- rutile GeO2, Ni_Ge center, charge -2, spin 1, about D2h symmetry, nucleus: Ge with 6 O at 1.80 to 1.93 Å, 3.43 Å from the atom with the most spin, mean of 4 alike: r²SCAN on HSE06 geometries nuclear quadrupole coupling constant CQ of ⁷³Ge 32.0 MHz, spin-up minus spin-down electron count in the atom's Voronoi cell 0.002 electrons